1. tetragonal MnAl2Te4 [#121], applied [001]–[110] shear of +1.12%: r2SCAN highest Γ-point phonon frequency of the simulation cell 366.4 1/cm, largest local magnetic moment (spin contribution) 4.487 Bohr magnetons, strain energy 0.240 meV atom⁻¹, stress in shear 0.216 GPa
2. hexagonal AgCu2Pt [#187]: r2SCAN formation energy per atom 0.0 eV per atom
3. trigonal LaCuS2 [#156]: HISS calculated band gap Eg 3.1 eV
4. orthorhombic Co2Al2SiGe [#74]: PBEsol alloy formation enthalpy from the P4/nmm parent compounds CoAlGe and CoAlSi 4.101 meV atom⁻¹, isotropic Poisson ratio (VRH) 0.263, polycrystalline longitudinal sound velocity 6.433 km s⁻¹, aggregate shear-wave velocity VS 3.651 km s⁻¹, Debye temperature from elastic constants 508.1 K